{"formula": "PtSSe", "sg": "R3̄m", "case": "+1.8% shear strain between [1-100] and [0001]", "xc": "r²SCAN+D3(BJ)", "lowest optical phonon at the zone centre (negative if imaginary) [cm⁻¹]": 30.15}